DFT results

1. HfZrO₄ (Pc), W incorporated on the Hf sublattice adjacent to Sc incorporated on the Hf sublattice (W_Hf–Sc_Hf), polar orthorhombic phase, Hf and Zr in alternate (001) planes, charge 0, spin 1/2, about C1 symmetry, nucleus: Hf with 7 O at 2.03 to 2.26 Å, 3.8 Å from the atom with the most spin: hybrid DFT (HSE06) (remark: hardly checked against measurements for such a metal; the isotropic part lacks core polarization) isotropic hyperfine coupling constant of ¹⁷⁷Hf 2.94 MHz, ¹⁷⁷Hf anisotropic hyperfine parameter b (A∥ = a + 2b) 0.30 MHz
2. ZrO₂ (polar orthorhombic Pca2₁) doped with Zn on 3.12% of the cation sublattice and charge-balanced by vacancies on 1.56% of O sites, on a (111) polar-phase template at +2% epitaxial strain, in its own energetically favored orientation, one Zr₃₁ZnO₆₃ quasirandom configuration: HSE06 on r2SCAN+rVV10 geometries (remark: not checked against measurements) calculated energy gap (counting any defect levels) 5.04 eV
3. N vacancy near the interface of pseudomorphic Al₀.₅Ga₀.₅N on GaN(0001), 3.5 Å into the Al0.5Ga0.5N from interface 1, the Ga face, (0001), of GaN against Al0.5Ga0.5N, at a site bonded to 2 Al + 2 Ga, Fermi level at the VBM of GaN, against N2 molecules: hybrid DFT (HSE06) (remark: one site in one model; not checked against measurements) formation energy, charge state +3 0.47 eV, formation energy, charge state +2 1.20 eV, formation energy, charge state +1 1.74 eV, formation energy, charge state 0 5.05 eV, formation energy, charge state -1 8.64 eV
4. 180° (110) wall between ferroelectric domains of Pca21 orthorhombic HfO₂, tetragonal pattern continuous through the wall, polar layers unshifted: r2SCAN+rVV10 mean bond length of Hf at the wall 2.168 Å, mean bond length of Hf at the moving wall's transition state 2.153 Å